DFT results

4H-SiC (space group P63mc), Al on Si's site next to a vacancy of Si, on the hexagonal site of Si and the quasi-cubic site of Si, net spin 3 μB at charge -2 and 2 μB at charge -3; HSE06 (remark: the spin is unsure; the pair isn't bound at some charges; such barriers missed their lab check, and real ones can be far lower); electron capture barrier from Marcus theory (initial charge state -2): 0.00 eV